KLi$_2$IrH$_6$ (space group P$\bar{3}$m1) by SG4 => bulk modulus 22 GPa
ZrIr$_7$ (space group Fm$\bar{3}$m) by OFR2 => volume 14.7 Å³/atom
Pb$_2$CdSnTe$_4$ (space group R3m) by PET-OMat-S (machine-learned potential) => elastic constant C44 11.14 GPa, Poisson's ratio (Hill average) 0.350, longitudinal speed of sound in a polycrystal 2.439 km/s, transverse speed of sound in a polycrystal 1.170 km/s, elastic Debye temperature 121.9 K
NbNiMo4 (space group Cmmm) by r2SCAN meta-GGA => volume 15.3 Å³/atom
SrZrSbAsO8 (space group Cm) by SevenNet-0 (machine-learned potential) => formation energy -2.12 eV/atom
NiSi (nickel monosilicide) (space group Pmmn), under +1.12% shear between [001] and [010] by DFT-LDA => density of states within about 0.2 eV of the Fermi level 0.279 states/eV per atom, mean Fermi velocity 5.898 10⁵ m/s
C$_{32}$H$_{30}$O$_8$S$_2$ (space group P$\bar{1}$), at p = 0.5 GPa by rVV10 (remark: doubtful: the k-points may have missed a band edge, or a crossing of bands) => electron effective mass 4.06 m_e
Nb$_4$Mo$_3$Ni$_2$ (space group P$\bar{3}$m1) by r2SCAN meta-GGA => lattice constant a 4.433 Å, lattice constant c 8.291 Å, density 9.144 g/cm³, mean distance to the nearest neighbour 2.650 Å, shortest distance from Nb to its first shell of neighbours 2.655 Å, longest distance from Nb to its first shell of neighbours 3.194 Å
Ca$_2$ZrO$_4$ (space group I4/mmm) by DFT (PBEsol) => lowest optical phonon at the zone centre (negative if imaginary) -140.3 cm⁻¹, mean electronic relative permittivity 4.301, long-wavelength refractive index (mean over directions) 2.074, birefringence (extraordinary less ordinary index) 0.060
ordered Cs$_2$AgP$_{0.5}$As$_{0.5}$ (space group Amm2), biaxially strained by +1.6% in the (100) plane, cell otherwise fixed by HSE06 hybrid DFT => mean distance to the nearest neighbour 3.138 Å, shortest distance from Cs to its first shell of neighbours 3.790 Å, longest distance from Cs to its first shell of neighbours 4.530 Å
K2Cu2CrTe4 (space group C2/m) by r2SCAN meta-GGA => density of states within about 0.2 eV of the Fermi level 0.287 states/eV per atom, spin polarisation near the Fermi level 7.68 %, largest spin moment on one atom 3.329 μB
PbCrF$_6$ (space group R$\bar{3}$m) by mBEEF => calculated band gap 0.00 eV